First-principles data

formula & symmetry & theory & remark & result \\
\hline
Ru₇Mg₂O₁₈ & P1̄, No. 2 & r2SCAN meta-GGA & - & number of 4d electrons per ruthenium atom in filled states 5.8; normalized first moment of the occupied Ru 4d projected density of states about E_F -4.22 eV; number of 2p electrons per oxygen atom in filled states 4.8; normalized first moment of the occupied O 2p projected density of states about E_F -4.51 eV \\
TiScAs & P4/nmm, No. 129 & r2SCAN meta-GGA & - & E_form -1.12 eV atom⁻¹ \\
Cu₈Ge & I4/mmm, No. 139 & r2SCAN meta-GGA & metallic, and in good metals electrons carry most of the heat & bulk/shear modulus ratio 3.27; longitudinal wave velocity 4.92 km s⁻¹; v_t 2.29 km s⁻¹; mean sound speed 2.58 km s⁻¹; Debye temperature (Θ_D) 337 K; minimum lattice thermal conductivity κ_min 1.0 W/(m·K) \\
CoNi6Al & P4/mmm & r2SCAN meta-GGA & - & unscreened plasma energy of the conduction electrons 4.86 eV; lowest principal unscreened plasma frequency 4.21 eV; plasmonic quality factor −ε_1/ε_2 at 633 nm 0.49; solar absorptance at zero transmittance 30 %; T_vis of a 10 nm film 18 %; average interband ε₂ between 800 and 2500 nm 59 \\